We ran LDA on the Cl_{S} defect (site 3 of 5) in Hf3S5Te (P3m1) (1/20 substitution) (remark: doubtful: it includes the strain energy of another functional's geometry) and found that its substitution energy is -0.2 eV.